Simulation summary

Nb7Ta2 in C2/m, No. 12 | r2SCAN meta-GGA | density of states within about 0.4 eV of the Fermi energy: 1.340 states/eV per atom
C2CuSbSc4 in P-6m2, No. 187, Sn(Sb), 1/4 substitution | HSE06 hybrid DFT (remark: doubtful: the cells may differ in a second way, such as a distortion that only some of them made, so their differences needn't come from the stated change) | density of states within about 0.4 eV of the Fermi energy: 0.411 states/eV per atom
YSc4InN6 in P-3m1 | GW (G0W0@r²SCAN) | theoretical largest gap near EF: 1.141 eV | theoretical highest occupied to lowest unoccupied eigenvalue gap: 1.141 eV
Al6FeGa2 in P-62m, No. 189 | DFT (PBEsol) (remark: without LO-TO splitting) | maximum zone-center phonon frequency (no LO-TO splitting): 325 1/cm
GaRu3Sc4 in R-3m, No. 166 | DFT (PBEsol) | lowest zone-centre optic mode frequency (negative when imaginary): 104.6 1/cm
MoPdTa2 in P4/mmm, No. 123 | HSE06 hybrid DFT | density of states within about 0.2 eV of the Fermi energy: 0.685 states/eV per atom | mean Fermi speed: 4.880 10⁵ m/s
BiGa3 in P63/mmc, No. 194 | DFT (PBEsol) | unit-cell parameter a: 6.577 Å | unit cell dimension c: 4.647 Å | ρ: 7.979 g/cm^3 | average nearest-neighbor distance: 2.952 Å | shortest interatomic distance d_min: 2.901 Å
Al6Ta3W2 in Cmmm, No. 65 | r2SCAN meta-GGA (remark: doubtful: the cell and its end members may not have kept one structure) | energy relative to the composition-weighted average of Ta5Al6 and W5Al6 in their Cmmm forms: -6.124 meV atom⁻¹
Mg2Cd3Se3Te2 in R3m, (11-20) surface, 6.6 Å film | HISS | conduction band minimum below the vacuum level: 3.46 eV
MgPtSc (001) surface in Pnma, No. 62, slab thickness = 8.3 Å | DFT-LDA (remark: doubtful: it includes the strain energy of another functional's geometry) | E_surf: 1.36 J/m2
Au2Te4ThTl2 in C2/m, No. 12 | DFT (PBEsol) | unit-cell parameter a: 16.74 Å | unit-cell edge length b: 4.540 Å | unit cell dimension c: 8.261 Å
Pb4SSeTe2 in C2/m, (010) surface, 8.8 Å film | DFT (PBEsol) | E_surf: 0.34 J/m2
ScInO3 in R3 | HISS | theoretical largest gap near EF: 5.690 eV | theoretical highest occupied to lowest unoccupied eigenvalue gap: 5.690 eV
CoNi2Te2 (010) surface in Ibam, No. 72, slab thickness = 5.2 Å | r2SCAN meta-GGA | work function φ: 4.44 eV
CuSn2 in Fm-3m, No. 225, Pb(Sn), 1/16 substitution | DFT (PBEsol) | substitutional energy: 0.30 eV
GeNiTi half-Heusler (110) surface, slab thickness = 9.9 Å | DFT (PBEsol) | conduction band minimum below the vacuum level: 4.22 eV